Calculated properties

When triclinic C₁₂H₁₀N₂Te₂ [No. 1] is calculated with r2SCAN+D3(BJ) (remark: doubtful: the cell isn't fully relaxed), the mh* (harmonic average over directions) is 5.789 m_e.
We ran PBEsol+DMFT on monoclinic Pd₃Pt₃Ge₈ [No. 10] (P2/m ordered phase, 0% dissimilar pairs) and found that its computed energy gap is 0.0 eV.
When trigonal In₂Pb₇ [No. 162] is calculated with WC (remark: doubtful), the density of states within about 0.2 eV of the Fermi energy is 0.436 states/eV per atom.
We ran r2SCAN on double perovskite Ba₂CdWO₆ and found that its compression modulus is 135 GPa.
When trigonal FePb₂C₆N₆ [No. 147] is calculated with HISS, the electron band mass is 1.33 m_e.
When triclinic C₉H₆FeO₈ [No. 2] (pressure: 0.5 GPa) is calculated with r2SCAN+D3(BJ), the lowest optical-branch frequency at the BZ center (negative for an imaginary mode) is 38.40 cm-1.
When ZnCdMnNbO6 [P1] (spins alternating (100) planes) is calculated with r2SCAN+rVV10, the total magnetic moment per atom is 0.0 Bohr magnetons per atom.
We ran MACE-MPA-0+D3(BJ) (machine-learned potential) on Ga2Al2BAs5 [P1] (P1 order with 63% unlike pairs) and found that its Voigt–Reuss–Hill shear modulus is 34.83 GPa, its Young's modulus (Voigt–Reuss–Hill average) is 91.23 GPa, its Γ-point frequency of the computational cell's topmost phonon branch is 442.2 cm-1, its relative energy vs. the Cm ordering with 58% heteroatomic pairs is -0.112 meV/atom, its polycrystalline Poisson's ratio ν (Hill average) is 0.310 and its Vickers hardness HV from an empirical formula is 5.259 GPa.
We ran SCAN on hexagonal manganese sulfide (MnS) [No. 186] (remark: not the ground state) and found that its computed energy gap is 1.0 eV.
We ran WC on monoclinic BaCuIn [No. 12] and found that its density of states within about 0.2 eV of the Fermi energy is 0.646 states/eV per atom.
We ran LDA on tetragonal SnHg₂ZnTe₄ [No. 115] (remark: doubtful: it includes the strain energy of another functional's geometry) and found that its formation energy from the elements is -0.1 eV/atom.
When orthorhombic Ru₄CoCu₃Al₈ [No. 38] is calculated with optPBE-vdW, the formation energy from the elements is -0.5 eV/atom.